Computed values

TiMnFe [Imma] by r²SCAN → magnitude of C<sub>Q</sub>(Mn) 34.5 MHz, highest NQR transition frequency for Mn 10.3 MHz, zz component of the Fe electric-field-gradient tensor in its principal axis system -5.30 ×10²¹ V/m², EFG asymmetry (Fe) 0.16
AgCu<sub>2</sub>PSe<sub>4</sub> [I-42m] by r²SCAN → effective mass of conduction electrons within the a–b plane 0.13 m_e, m<sub>e</sub>* along c 0.096 m_e
Pd<sub>2</sub>P [Pnma] by r²SCAN → spectral width of the indefinite-permittivity range 0.00 eV, interband ε<sub>2</sub> averaged over 800–2500 nm 34
Zr<sub>3</sub>CoAl<sub>3</sub>Sn<sub>2</sub> [P-62m] by r²SCAN → absolute value of the spin moment μ<sub>S</sub> at the Co site (SOC included) 1.07 μ_B, total m<sub>s</sub> (with SOC) 1.47 μB per formula unit